We ran r2SCAN meta-GGA on a-SiO2/a-InGaZnO4 interface with a nearby oxygen vacancy (a-SiO2 side, 0.1 Å from interface 2, local coordination 2 In + 1 Si) (remark: one site in one model; a nearby site is lower; a lower state of another sort isn't counted; the same calculation in HSE06 missed its lab check) and found that its +2/0 CTL referenced to the VBM of amorphous InGaZnO4 is 1.00 eV.
When an O atom (bonded to 1 In, 1 Ga and 2 Zn; 3.89 Å from the defect) at an O vacancy (charge +2; the missing O was bonded to 2 Ga and 1 Zn; nearest metals Ga at 2.1 Å, Zn at 2.2 Å, Ga at 2.6 Å, Zn at 3.0 Å and In at 3.2 Å) in InGaZnO4 (amorphous) is calculated with r2SCAN meta-GGA (remark: not checked against measurements; a learned potential made the glass; without the cell's charged background, about 0.2 eV higher per unit of positive charge; with the core hole its sign may differ), the initial-state O 1s core-level binding energy shift relative to the O average in the defect-free film is 0.10 eV and the initial-state O 1s core-level binding energy shift relative to the same atom in the defect-free structure is 0.26 eV.
When Gd,Ga-codoped polar orthorhombic (Pca2_1) ZrO2 with Gd on 3.12% and Ga on 3.12% of the cation sites and compensating vacancies on 1.56% of the O sites (zero stress, single Zr30GdGaO63 SQS, single domain, axis 1 ∥ long axis, axis 3 ∥ P (fluorite reference)) is calculated with HSE06 hybrid DFT (remark: not checked against measurements), the elastic constant C11 is 317 GPa, the elastic constant C22 is 395 GPa, the elastic constant C33 is 394 GPa, the elastic constant C23 is 132 GPa, the elastic constant C13 is 97 GPa and the elastic constant C12 is 130 GPa.
We ran optB88-vdW//rev-vdW-DF2 on CH2CH* -> C2H2* + H* on IrSi(011) with Si termination, in the b < a < c setting (remark: the same calculation in rev-vdW-DF2 missed its lab check) and found that its activation energy (Ea) relative to the adsorbed reactant state is 1.18 eV.
When Al_Zn-H complex near the a-Al2O3/a-InGaZn4O7 interface (0.1 Å into the a-InGaZn4O7 from interface 1) is calculated with HISS (remark: one site in one model; a metastable level in HSE06; the passivant doesn't stay bonded at the defect; the same calculation in HSE06 missed its lab check), the +1/0 CTL referenced to the VBM of amorphous InGaZn4O7 is 1.75 eV.
We ran harmonic transition-state theory on optB88-vdW//rev-vdW-DF2 on the reaction SiHCH3* → CH3* + SiH* on Ni-terminated δ-Ni2Si(100) (axes b < a < c) (remark: the same calculation in rev-vdW-DF2 missed its lab check on barriers) and found that its log₁₀ of the forward rate constant kf (s⁻¹) at 200 °C is 2.2, its log₁₀ of the forward rate constant kf (s⁻¹) at 300 °C is 4.0, its log₁₀ of the forward rate constant kf (s⁻¹) at 400 °C is 5.2 and its log10 of the site-normalized backward rate constant in s⁻¹ at unit coverages, 300 °C is 8.7.
When a loss peak (mostly the O-H stretch of OH bonded to Ge) in the infrared difference spectrum (after less before, reacting groups only, field normal to the surface, 20 cm-1 line width) of the step O-H* + Hf(NEtMe)4 → O-Hf(NEtMe)3* + HNEtMe on Ge(100)-(2×1), with one OH and one H on each dimer, and every OH on the same side of the row (1.3 nm² cell) is calculated with r²SCAN+rVV10 (remark: not checked against measurements; this method's intensities are noisy on Si and Ge, and weak ones by twofold or more; the product may have lower forms), the IIR lost per cell (one line of equal height) is 35 km/mol.
We ran r²SCAN+rVV10 on acetic acid adsorbed on amorphous SiO2 with 4.1 OH per nm² (intact molecule, surface coverage 0.69 nm^-2) (remark: one small patch, and a learned potential made the glass; the surface is metastable, as it has a lower form) and found that its Bader net charge on the adsorbed molecule or its fragments is 0.02 e and its vacuum level shift upon adsorption is 0.20 eV.
We ran a collision-limit estimate on CCSD(T)//PBE0-D3(BJ) with Lindemann falloff on the gas-phase reaction NCCHO → NCCO + H (remark: not checked against measurements) and found that its log k upper limit (base 10, k in s⁻¹) at 300 °C and 100 Pa N2 is -20.4.
We ran HSE06 hybrid DFT on a nearest-neighbor C_Si–V_N pair in β-Si3N4 (charge -2, spin 1/2, on the N site with 3 Si at a mean 1.74 Å, about C1 symmetry, nucleus: Si with 4 N at 1.72 to 1.77 Å, 3.05 Å from the atom with the most spin) and found that its Voronoi spin population of the atom is 0.020 electrons, its s-orbital spin population in the atom's PAW sphere is 0.003 electrons, its integrated p spin density inside the atomic PAW sphere is 0.006 electrons and its d-orbital spin population in the atom's PAW sphere is 0.004 electrons.
When Al_Hf in monoclinic HfO2 (No. 14) (charge +1, spin 1, about C1 symmetry, nucleus: Al with 6 O at 1.84 to 2.10 Å, part of the defect, 2.1 Å from the atom with the most spin) is calculated with HSE06 hybrid DFT (remark: a lower, rearranged state exists), the ²⁷Al CQ is 6.36 MHz, the quadrupolar asymmetry parameter ηQ is 0.38, the Voronoi spin population of the atom is -0.010 electrons, the s-orbital spin population in the atom's PAW sphere is -0.002 electrons, the integrated p spin density inside the atomic PAW sphere is -0.004 electrons and the d-orbital spin population in the atom's PAW sphere is -0.002 electrons.
When an O vacancy near the interface of nitrided SiO2 on Si(001) (1.2 Å into the amorphous SiO2 from interface 1, total charge 0, reaction: Si-Si + H2 → Si-H + H-Si) is calculated with r²SCAN+rVV10 (remark: one path at one site in one model; not checked against measurements), the forward barrier height is 2.34 eV, the reverse energy barrier is 2.14 eV and the energy change of the reaction (products minus reactants) is 0.20 eV.
When interstitial H in amorphous In-Ga-Zn oxide (In:Ga:Zn = 2:1:1) (mean over sites, Fermi level at the conduction band minimum, against ½H2) is calculated with HSE06 hybrid DFT (remark: a learned potential made the glass; not checked against measurements; some of its traps are shallow in r2SCAN, and may ionise in a larger cell), the formation energy in charge state -1 is 0.76 eV.
We ran optB88-vdW//rev-vdW-DF2 on HCl adsorbed on the Si-terminated TaSi2(10-12) surface (remark: the same calculation in rev-vdW-DF2 missed its lab check on binding energies) and found that its adsorption free energy in the harmonic approximation at 200 °C and 10 Pa is 0.68 eV, its adsorption free energy in the harmonic approximation at 300 °C and 10 Pa is 0.87 eV and its adsorption free energy in the harmonic approximation at 400 °C and 10 Pa is 1.06 eV.
We ran rev-vdW-DF2//PBE0-D3(BJ) on the gas-phase reaction Si(CH3)3(OC(CF3)(CHC(CF3)(O))) → Si(CH3)2(OC(CF3)(CHC(CF3)(O))) + CH3 and found that its molar enthalpy of reaction at 298 K is 146.7 kJ/mol.
We ran ωB97M(2)//PBE0-D3(BJ) on the gas-phase reaction In(NHMe)3 → In(NHMe)2 + NHMe (remark: not checked against measurements) and found that its bond dissociation energy at 298 K (as an enthalpy) is 267.1 kJ/mol.